Calculated properties

* HfN4TiZr2 (space group P-6m2, #187), W(Ti) defect, 1 in 4: BLYP D(E) averaged from about 0.4 eV below to about 0.4 eV above E_F 0.334 states/eV per atom
* Mn3Sn (space group P63/mmc), Be substituting for Sn, 1 in 6: DFT (PBEsol) D(E) averaged from about 0.4 eV below to about 0.4 eV above E_F 1.291 states/eV per atom, spin polarization near the Fermi level 37.79 %, total magnetization of the cell 25.46 μB, largest on-site spin moment 1.773 μB
* C2SSiTi4 (space group P-6m2, #187): r2SCAN meta-GGA D(E) averaged from about 0.4 eV below to about 0.4 eV above E_F 0.354 states/eV per atom
* B3C4Lu4 (space group P2/m, #10), V(Lu)^{×} defect (11-fold site), 44-atom cell: OFR2 D(E) averaged from about 0.4 eV below to about 0.4 eV above E_F 0.223 states/eV per atom
* AlIrMo5Ru (space group Pmm2, #25), Ir(Ru)^{×} defect, 32-atom cell: HISS D(E) averaged from about 0.4 eV below to about 0.4 eV above E_F 0.395 states/eV per atom
* Al4As2NP (space group Pmm2, #25): WC D(E) averaged from about 0.4 eV below to about 0.4 eV above E_F 0.049 states/eV per atom
* AgSn3Zr5 (space group P63/mcm, #193): r2SCAN meta-GGA D(E) averaged from about 0.4 eV below to about 0.4 eV above E_F 0.680 states/eV per atom
* CaCoGa6 (space group P4/mmm, #123): OFR2 D(E) averaged from about 0.4 eV below to about 0.4 eV above E_F 0.431 states/eV per atom
* Pt4S3Se3Te2 (space group P1, #1), vanadium dopant on a platinum site (next to 5 S and 1 Se), 1 in 8: r²SCAN+D3(BJ) D(E) averaged from about 0.4 eV below to about 0.4 eV above E_F 0.283 states/eV per atom, spin polarization near the Fermi level 20.28 %, total magnetization of the cell 2.103 μB, largest on-site spin moment 1.974 μB
* Cu6GaIn (space group P-6m2, #187): r²SCAN+D4 D(E) averaged from about 0.4 eV below to about 0.4 eV above E_F 0.296 states/eV per atom
* H4Na2Ni (space group I4/mmm, #139), Zn(Ni) defect, 1 in 9: vdW-DF-cx D(E) averaged from about 0.4 eV below to about 0.4 eV above E_F 0.148 states/eV per atom
* AuCuSn2 (space group R-3): HSE06 hybrid DFT D(E) averaged from about 0.4 eV below to about 0.4 eV above E_F 0.291 states/eV per atom